| formula | symmetry | method | result |
|---|---|---|---|
| orthorhombic Ni3C | Pnma, no. 62 | r2SCAN | mean Bader charge (Ni) 0.29 e; mean Bader charge (C) -0.88 e |
| Gd2Cl3 | C2/m | r²SCAN+rVV10 shifted to the HSE06 gap | refractive index at 589 nm (at 17° from c) 2.34; refractive index at 589 nm (at 45° from a) 2.60; refractive index at 589 nm (along b) 2.78 |
| tetragonal Zr4InGe7 | I-4m2, no. 119 | r2SCAN | bulk modulus 115 GPa |
| orthorhombic Lu3BC3 | Cmcm, no. 63 | r2SCAN | electrons per atom (filled shells, Lu 5d) 1.9; electrons per atom (filled shells, Lu 4f) 14; band centre from the Fermi level (filled shells, Lu 4f) -4.18 eV; electrons per atom (filled shells, B 2p) 2.3; electrons per atom (filled shells, C 2p) 3.4; band centre from the Fermi level (filled shells, C 2p) -2.91 eV |
| orthorhombic CeEuAgTe3 | Cmcm, no. 63 | r²SCAN+rVV10 | volume 31.4 Å³ per atom |
| cubic Cs2NaGdI6 | Fm-3m, no. 225 | r²SCAN+rVV10 | highest NQR line (I) 59.1 MHz |
| orthorhombic MnF4 | Cmce, no. 64 | r²SCAN+U+rVV10 | hole mass (along a) 1.9 m_e; hole mass (along c) 8.9 m_e; hole mass (along b) 41 m_e |
| rhombohedral SrMgAu2 | R-3m, no. 166 | r2SCAN | quadrupole coupling size (Mg) 11.8 MHz; highest NQR line (Mg) 3.54 MHz |